{"compound": "SrAu6Ge3", "space_group": "R3", "method": "r2SCAN meta-GGA", "avg. Bader charge (Sr) [e]": 1.48, "avg. Bader charge (Au) [e]": -0.48, "avg. Bader charge (Ge) [e]": 0.46}
{"compound": "ZrRuGe", "space_group": "Ima2", "method": "r2SCAN meta-GGA", "avg. Bader charge (Zr) [e]": 1.62, "avg. Bader charge (Ru) [e]": -0.80, "avg. Bader charge (Ge) [e]": -0.82}
{"compound": "Pt7InBi2P2", "space_group": "I4/mmm", "method": "r2SCAN meta-GGA", "avg. Bader charge (Pt) [e]": -0.44, "avg. Bader charge (In) [e]": 1.13, "avg. Bader charge (Bi) [e]": 0.68, "avg. Bader charge (P) [e]": 0.30}
{"compound": "Rb4V6O12(TeO6)(TeO3)2", "space_group": "R-3c", "method": "r2SCAN meta-GGA", "avg. Bader charge (Rb) [e]": 0.91, "avg. Bader charge (V) [e]": 2.25, "avg. Bader charge (Te) [e]": 2.87, "avg. Bader charge (O) [e]": -1.07}
{"compound": "OsCl2F2", "space_group": "Cmmm", "method": "r2SCAN+rVV10", "avg. Bader charge (Os) [e]": 1.84, "avg. Bader charge (Cl) [e]": -0.31, "avg. Bader charge (F) [e]": -0.61}
{"compound": "CrNb3Se6", "space_group": "P6_322", "method": "r2SCAN meta-GGA", "avg. Bader charge (Cr) [e]": 1.19, "avg. Bader charge (Nb) [e]": 1.38, "avg. Bader charge (Se) [e]": -0.89}
{"compound": "Sr2MnScSe5", "space_group": "Cmc2_1", "method": "r2SCAN+rVV10", "avg. Bader charge (Sr) [e]": 1.52, "avg. Bader charge (Mn) [e]": 1.08, "avg. Bader charge (Sc) [e]": 1.80, "avg. Bader charge (Se) [e]": -1.18}
{"compound": "CaBi7Ti6O24", "space_group": "P1", "method": "r2SCAN meta-GGA", "avg. Bader charge (Ca) [e]": 1.61, "avg. Bader charge (Bi) [e]": 2.02, "avg. Bader charge (Ti) [e]": 2.31, "avg. Bader charge (O) [e]": -1.23}